First-principles data

Task: estimate the DFT-HSE06 result for trigonal MnPbTeO<sub>6</sub>(11-20) [#149] (7.7 Å thick film) (remark: not the ground state).
Answer: surface energy γ 1.0 J m-2

Task: estimate the DFT-PBEsol result for tetragonal Hf<sub>2</sub>Pt<sub>3</sub>Pd(110) [#99] (7.2 Å thick film).
Answer: theoretical energy gap 0.0 eV

Q: What does DFT-r2SCAN give for tetragonal Mo<sub>4</sub>Cr<sub>5</sub>(110) [#139] (6.3 Å thick film)?
A: The surface energy γ is 3.0 J m-2.

Q: What does DFT-r2SCAN give for orthorhombic Nb<sub>11</sub>Mo(010) [#65] (6.9 Å thick film)?
A: The theoretical energy gap is 0.0 eV.

Q: What does vdW-DF give for the La<sub>Ba</sub> defect in tetragonal Ba<sub>2</sub>SrGa [#123] (substitution level 1/16) (remark: doubtful: it includes the strain energy of another functional's geometry)?
A: The substitution energy E<sub>sub</sub> is 0.2 eV.

Task: estimate the DFT-r2SCAN result for SrMgZnGa2 [I-4m2].
Answer: cell length a 4.408 angstrom and cell length c 11.26 angstrom

Task: estimate the DFT-HSE06 result for monoclinic Nb<sub>2</sub>W<sub>2</sub>Mo<sub>3</sub>(100) [#12] (9.9 Å thick film).
Answer: near-Fermi-level density of states (DOS, window half-width ≈ 0.2 eV) 0.577 states/eV per atom

Task: estimate the DFT-PBEsol result for tetragonal CaPt<sub>2</sub>GeSi(100) [#129] (10.6 Å thick film).
Answer: surface energy γ 1.0 J m-2

Task: estimate the DFT-HSE06 result for beta-strontium cyanamide(10-10) (3.4 Å thick film).
Answer: IP 4.5 eV

Q: What does DFT-PBEsol give for the (100) surface of AgSn2Bi [P21/m] (7.9 Å film)?
A: The near-Fermi-level density of states (DOS, window half-width ≈ 0.2 eV) is 0.384 states/eV per atom.

Q: What does optB86b-vdW give for perovskite yttrium scandate?
A: The theoretical largest gap near E<sub>F</sub> is 4.534 eV and the theoretical energy separation between the highest filled and lowest empty states is 4.534 eV.
Experiment gives YScO3 (amorphous) a band gap of 6.0 eV (film).

Q: What does vdW-DF-C09 give for a sheet of CaC12 [P6/mmm] (3 layers)?
A: The workfunction is 3.8 eV.

Q: What does HISS give for rock-salt strontium sulfide(110) (6.3 Å thick film) (remark: doubtful: it includes the strain energy of another functional's geometry)?
A: The surface energy γ is 1.0 J m-2.

Task: estimate the DFT-PBEsol result for the Cd<sub>In</sub> defect in orthorhombic InB<sub>4</sub>P<sub>5</sub> [#44] (substitution level 1/5) (remark: doubtful: it relaxed to a cell whose proportions differ from the given one's by over 8%).
Answer: near-Fermi-level density of states (DOS, window half-width ≈ 0.4 eV) 0.092 states/eV per atom

Q: What does DFT-PBEsol give for the Ga<sub>Zn</sub> defect (6-fold site) in hexagonal SrZn<sub>5</sub> [#191] (substitution level 1/30)?
A: The near-Fermi-level density of states (DOS, window half-width ≈ 0.4 eV) is 0.364 states/eV per atom.

Task: estimate the HISS result for rhombohedral Li<sub>3</sub>CuCl<sub>4</sub>(11-20) [#160] (5.7 Å thick film) (remark: doubtful: it includes the strain energy of another functional's geometry).
Answer: surface energy γ 0.2 J m-2